With r2SCAN+rVV10//rev-vdW-DF2, we obtain for CuH on Cu(111) (remark: the same calculation in rev-vdW-DF2 missed its lab check) a formation energy (against Cu(s) and H2(g)) of 0.82 eV. Calculations on CH₃CH₂C(O)CHCHC on Rh(211) with RPBE//rev-vdW-DF2 (remark: the same calculation in rev-vdW-DF2 missed its lab check) yield a formation energy (against CH4(g), H2O(g) and H2(g)) of 7.14 eV. With rev-vdW-DF2, we obtain for CCOH on Ru(10-15) (remark: this method missed its lab check) a formation energy (against CH4(g), H2O(g) and H2(g)) of 1.80 eV. Calculations on Mo(NH3)Cp adsorbed on Mo/N-terminated β-Mo2N(001) with optB88-vdW//rev-vdW-DF2 (remark: the same calculation in rev-vdW-DF2 missed its lab check) yield a formation energy (against Mo(s), CH4(g), NH3(g) and H2(g)) of 4.44 eV. Calculations on CH₃CC adspecies on the Si termination of NiSi₂(111) with RPBE//rev-vdW-DF2 (remark: the same calculation in rev-vdW-DF2 missed its lab check) yield a formation energy (against CH4(g) and H2(g)) of 4.82 eV. With optB88-vdW//rev-vdW-DF2, we obtain for AlBr₂ adspecies on the Al termination of Al₃Ta(110) (remark: the same calculation in rev-vdW-DF2 missed its lab check) a formation energy (against Al(s), HBr(g) and H2(g)) of -3.52 eV. Calculations on F at an interstitial site in amorphous Ga-Zn oxide (Ga:Zn = 1:5 at. ratio) (at a site where it rests at charge -1 as a fluoride ion, with F bonded to Zn at 2.02 Å, Zn at 2.04 Å, Zn at 2.37 Å, Fermi level at the conduction band minimum, against ½F2) with DD-PBE0 (remark: a learned potential made the glass; not checked against measurements; one site in one model; includes a lasting rearrangement of the glass) yield a formation energy (charge -1) of -3.98 eV. With HSE06 (relaxed in HSE06), we obtain for amorphous indium gallium zinc oxide (In:Ga:Zn = 5:1:3 in atomic ratio) with interstitial oxygen (at a site where it rests at charge 0 as a peroxide ion, with O bonded to Ga at 1.92 Å, In at 2.46 Å, In at 2.61 Å, and O bonded to Zn at 2.11 Å, In at 2.15 Å, Fermi level at the conduction band minimum, against ½O2) (remark: a learned potential made the glass; not checked against measurements, and a related check on crystals missed; one site in one model) a formation energy (charge 0) of 0.98 eV, a formation energy (charge -1) of 0.39 eV and a formation energy (charge -2) of -0.61 eV. With rev-vdW-DF2, we obtain for MoCp2 adsorbed on Mo(110) (remark: this method missed its lab check) a formation energy (against Mo(s), CH4(g) and H2(g)) of 8.26 eV. Calculations on CH adsorbed on Ir(111) precovered with 7.8 O per nm² (1.03 nm² cell) with r2SCAN+rVV10//rev-vdW-DF2 (remark: the same calculation in rev-vdW-DF2 missed its lab check on clean surfaces) yield a formation energy (against CH4(g) and H2(g)) of 1.45 eV and a change in adsorption energy from the clean surface (positive if weaker) of 1.04 eV. Calculations on vacant O site in amorphous In–Ga–Zn oxide (In:Ga:Zn = 3:2:1) (mean over sites, Fermi level at the conduction band minimum, against ½O2) with HISS (remark: a learned potential made the glass; not checked against measurements) yield a formation energy (charge +2) of 4.09 eV. Calculations on SiCl2OH adsorbed on Mo/Si-terminated tetragonal MoSi2(110) with rev-vdW-DF2 (remark: this method missed its lab check; some starts fell apart, so it may be short-lived) yield a formation energy (against H2O(g), SiH4(g), HCl(g) and H2(g)) of -3.99 eV. With DD-PBE0, we obtain for N_O in low-density a-InGaZnO₄ (5.24 g/cm³) (at an O site originally bonded to Ga at 1.81 Å, Ga at 1.86 Å, Zn at 2.00 Å, Fermi level at the conduction band minimum, against ½N2 and ½O2) (remark: a learned potential made the glass; not checked against measurements, and a related check on crystals missed; a single hole may be bound too weakly; one site in one model) a formation energy (charge 0) of 4.57 eV. With DD-PBE0, we obtain for F on O's site in amorphous In-Zn oxide (In:Zn = 1:1) (at an O site originally bonded to Zn at 1.96 Å, In at 2.09 Å, In at 2.14 Å, Zn at 2.22 Å, Fermi level at the conduction band minimum, against ½F2 and ½O2) (remark: a learned potential made the glass; not checked against measurements; one site in one model; includes a lasting rearrangement of the glass) a formation energy (charge -1) of 0.68 eV. With HISS, we obtain for N₂ as a molecular interstitial in an amorphous oxide with cation composition In:Ga = 1:2 (mean over sites beside voids, Fermi level at the conduction band minimum, against N2 gas) (remark: a learned potential made the glass; not checked against measurements; without dispersion) a formation energy (charge 0) of 1.76 eV. With optB88-vdW//rev-vdW-DF2, we obtain for W((CH3)3CN)(N(CH3)2) adsorbed on W(110) (remark: the same calculation in rev-vdW-DF2 missed its lab check) a formation energy (against W(s), CH4(g), NH3(g) and H2(g)) of 2.07 eV. Calculations on Co(iPr-amd) adsorbed on Al/Co-terminated CoAl(110) (iPr-amd: N,N'-diisopropylacetamidinate) with rev-vdW-DF2 (remark: this method missed its lab check; the program warned about an electronic state) yield a formation energy (against Co(s), CH4(g), NH3(g) and H2(g)) of 6.08 eV. With optB88-vdW//rev-vdW-DF2, we obtain for the Al/Ni-terminated NiAl(110) surface with adsorbed Ni(CH₃CH(CH₃)NCHCHNC(CH₃)CH₃) (remark: the same calculation in rev-vdW-DF2 missed its lab check) a formation energy (against Ni(s), CH4(g), NH3(g) and H2(g)) of 7.01 eV. Calculations on CH₃CH on Al/Sc-terminated Al₃Sc(111) with rev-vdW-DF2 (remark: this method missed its lab check) yield a formation energy (against CH4(g) and H2(g)) of 1.02 eV. With HSE06, we obtain for an O vacancy near the interface of amorphous HfO2 on amorphous InGaZnO4 (0.7 Å into the amorphous InGaZnO4 from interface 1, at a site bonded to 1 Hf + 1 In + 1 Zn, Fermi level at the VBM of amorphous InGaZnO4, against O2 molecules) (remark: one site in one model; a nearby site is lower; a lower state of another sort isn't counted; a lower structure may be missing; not checked against measurements) a formation energy (charge +2) of -0.99 eV. Calculations on RhH(PF₃)₂ on Al/Rh-terminated RhAl(110) with optB88-vdW//rev-vdW-DF2 (remark: the same calculation in rev-vdW-DF2 missed its lab check) yield a formation energy (against Rh(s), HF(g), PH3(g) and H2(g)) of -5.90 eV. With optB88-vdW//rev-vdW-DF2, we obtain for adsorbed C2 on Si-terminated C54-TiSi₂(111) (remark: the same calculation in rev-vdW-DF2 missed its lab check) a formation energy (against CH4(g) and H2(g)) of 3.59 eV. Calculations on TiI2 adsorbed on Al-terminated γ-TiAl(110) with rev-vdW-DF2 (remark: this method missed its lab check) yield a formation energy (against Ti(s), HI(g) and H2(g)) of -3.81 eV. With r2SCAN, we obtain for an interstitial O2 molecule in amorphous In2O3 (at a site beside a void where it rests at charge 0 as a triplet O2 molecule, with O bonded to no metal, and O bonded to no metal, Fermi level at the conduction band minimum, against O2 gas) (remark: a learned potential made the glass; not checked against measurements, and a related check on crystals missed; without dispersion; one site in one model; in a larger cell the conduction band may take its electrons) a formation energy (charge -1) of 0.30 eV and a formation energy (charge -2) of 0.67 eV.